tetragonal CaTiO3 (I4/mcm), +1.5% uniaxial strain along [110], other dimensions held; r2SCAN (remark: doubtful); hole eff. mass (directional harmonic avg.) 1.948 m_0
MoO3 (P63); LDA; hole eff. mass (directional harmonic avg.) 7.646 m_0
In2CN2O2 (P63/mmc); SCAN (remark: doubtful); hole eff. mass (directional harmonic avg.) 1.399 m_0
ordered Mg0.25Cd0.75Te (I-42m), +0.75% isotropic strain within the (110) plane; PBEsol; hole eff. mass (directional harmonic avg.) 0.220 m_0; E_strained − E_unstrained 0.635 meV atom⁻¹; mean biaxial stress (tension positive) 0.470 GPa
ordered SnTe0.25S1.75 (P3m1), +3% biaxial strain parallel to (0001), zero out-of-plane strain; r²SCAN-L; hole eff. mass (directional harmonic avg.) 2.510 m_0
HfSn4Se10 (P-3m1), -1.5% biaxial strain in the (0001) plane; rev-vdW-DF2; hole eff. mass (directional harmonic avg.) 0.287 m_0; E_strained − E_unstrained 4.552 meV atom⁻¹; mean biaxial stress (tension positive) -1.871 GPa
In3GaAl2P6 (C222); AM05; hole eff. mass (directional harmonic avg.) 0.232 m_0
Al4ZrGeS10 (Amm2); TASK; hole eff. mass (directional harmonic avg.) 0.568 m_0
Cd4Mg2SeTe5 (Cm), on the lattice of Hg4Mg2SeTe5; N12; hole eff. mass (directional harmonic avg.) 0.233 m_0
Sn3S5Te (P31m); rev-vdW-DF2 (remark: doubtful); hole eff. mass (directional harmonic avg.) 1.006 m_0
Al3GaP4S12Se4 (P1), +1% biaxial strain parallel to (001), zero out-of-plane strain; PBEsol; hole eff. mass (directional harmonic avg.) 0.819 m_0; E_strained − E_unstrained 0.721 meV atom⁻¹; mean biaxial stress (tension positive) 0.593 GPa
C6H2F4O2 (P2_1/c), +1% isotropic strain within the (010) plane; r²SCAN+D3(BJ) (remark: doubtful); hole eff. mass (directional harmonic avg.) 7.940 m_0